Simulation summary

With DFT-r2SCAN, we obtain for an In atom (bonded to 5 O; to 4 O without the defect; 3.73 Å from the defect) at an O vacancy holding one H (charge +1; as H on metal; the missing O was bonded to 4 In; nearest metals In at 2.0 Å, In at 2.1 Å, In at 2.2 Å, In at 2.8 Å and In at 3.7 Å) in non-crystalline In–Ga–Zn oxide with [In]:[Ga]:[Zn] = 4:1:1 (remark: not checked against measurements; a learned potential made the glass; without the cell's charged background, about 0.2 eV higher per unit of positive charge; with the core hole its sign may differ) an initial-state In 1s binding-energy shift (relative to its element's mean in the defect-free film) of -0.11 eV and an initial-state In 1s binding-energy shift (relative to the same atom without the defect) of -0.07 eV.
Calculations on an O vacancy with added NH near the interface of amorphous HfO₂ on amorphous InGa₃Zn₂O₈ (depth in a-InGa₃Zn₂O₈ = 0.7 Å, relative to interface 1) with DFT-r2SCAN (remark: one site in one model; not checked against measurements) yield a binding energy (positive if bound) relative to a free NH radical (charge 0 before and after) of 4.48 eV.
With RPBE on rescaled PBEsol geometries, we obtain for the (4 4 -1) free surface of RuAl (Pm-3m) (unreconstructed, vicinal to (110), most stable step-edge termination (PBEsol, mid-range chemical potentials), lowest-coordinated atom 7-fold Al, excess of 0.5 Al atoms per period relative to bulk plus terraces) (remark: not checked against measurements) a work function of 4.52 eV.
With transition-state theory on HSE06-D3(BJ)//r2SCAN+rVV10, we obtain for the reaction O-AlCl2* + H2O → O-AlCl(OH)* + HCl (co-reactant's ligand exchange; following O-H* + AlCl3 → O-AlCl2* + HCl; the grafted Al is bonded to one O and one OH of the surface) on amorphous InGaZnO₄ with 6.9×10¹⁴ OH/cm² (1.16 nm² simulation cell) (remark: r2SCAN+rVV10 missed its lab check on barriers; a higher saddle may lie on the way; one patch of a glass that a learned potential made; the barrier may be largely the molecule's release from another site; the products lie above the transition state) a log10 of the rate of crossing the barrier in s⁻¹ (from the gas at 1 Torr, per free site, 100 °C) of 0.6, a log10 of the rate of crossing the barrier in s⁻¹ (from the gas at 1 Torr, per free site, 200 °C) of 0.9, a log10 of the rate of crossing the barrier in s⁻¹ (from the gas at 1 Torr, per free site, 300 °C) of 1.0, a log10 of the rate of crossing the barrier in s⁻¹ (from the gas at 1 Torr, per free site, 400 °C) of 1.1, a log10 of the rate constant of crossing the barrier in s⁻¹ (from the adsorbed state, 100 °C) of 1.3 and a log10 of the rate constant of crossing the barrier in s⁻¹ (from the adsorbed state, 200 °C) of 3.6.
With scalar-relativistic Hartree-Fock, we obtain for an isolated pair of neutral Ne and Hg atoms (lowest electronic state found, relative to the separate atoms) (remark: not checked against measurements) an interaction energy (2 Å apart) of 2.213 eV, an interaction energy (2.2 Å apart) of 1.182 eV, an interaction energy (2.4 Å apart) of 0.650 eV, an interaction energy (2.6 Å apart) of 0.364 eV, an interaction energy (2.8 Å apart) of 0.206 eV and an interaction energy (3 Å apart) of 0.117 eV.
With ωB97M-V//ωB97X-D3(BJ), we obtain for the gas-phase dissociative electron attachment e⁻ + HfCl2(OMe) → HfCl(OMe)⁻ + Cl (remark: not checked against measurements) a thermochemical threshold energy at 0 K of 4.36 eV.
With r2SCAN + T-matrix and Boltzmann transport, we obtain for a substitutional Ge impurity at the In site (Ge_{In}) in zinc-blende InP (F-43m) (q = +1, defect density 1×10²⁰ cm⁻³, without phonon-carrier scattering) (remark: this method missed its lab check on dopants that give free carriers; the defect's scattering is probably a little low) a mean phonon-defect scattering rate from the force-constant change alone (0.5 THz) of 0.010 ns⁻¹, a mean phonon-defect scattering rate from the force-constant change alone (1 THz) of 0.24 ns⁻¹, a mean phonon-defect scattering rate from the force-constant change alone (1.5 THz) of 3.8 ns⁻¹, a mean phonon-defect scattering rate from the force-constant change alone (2 THz) of 24 ns⁻¹ and a mean phonon-defect scattering rate from the force-constant change alone (3 THz) of 71 ns⁻¹.
Calculations on gaseous IrF2Cl2⁺ (cation of: dichlorodifluoroiridium) with ωB97M-V//ωB97X-D3(BJ) (remark: a ground state's spin is unsure) yield a ground-state spin multiplicity of 1.